Computed values

[r2SCAN meta-GGA] Pt2Ga (space group Fm-3m): density = 15.53 g/cm^3, formation energy with respect to competing phases = 14 meV per atom, cohesive energy Ec = 5.30 eV per atom, DOS(EF) = 0.34 per eV per atom
[r2SCAN meta-GGA] Be2PtSe3 (space group P-3m1): calculated energy band gap = 0.0 eV
[HSE06 hybrid DFT] BeNaH3 (space group P212121): electronic part of the relative permittivity (εel) = 2.76, min ω_opt(Γ) = 78 cm^-1, highest optical phonon frequency for q → 0 including the nonanalytic term = 1927 cm^-1
[r2SCAN meta-GGA] Ti2PTe2 (space group R-3m): solar absorptance of a flat surface = 54 %, visible light transmittance of a film 200 nm thick = 0.0 %, intermediate principal plasma energy normalized to the largest = 1, R(555 nm) = 45 %, plasmonic quality factor −ε1/ε2 at 555 nm = 0.00, difference in %R between polarizations (λ = 555 nm) = 4 points
[r2SCAN meta-GGA] HfThO4 (space group P21/c): volume per atom = 14 Å^3/atom
[r²SCAN+rVV10] MgAs (space group F-43m): ΔEf = -0.1 eV per atom
[Boltzmann equation in PET-MAD, on a structure that the potential relaxed and DFT didn't] CuSrSF (space group P4/nmm), temperature: 300: mean relative phonon linewidth at room temperature (BTE, machine-learning potential) = 10.3 %
[HSE06 hybrid DFT] PbGeF6 (space group R-3m): calculated energy band gap = 7.2 eV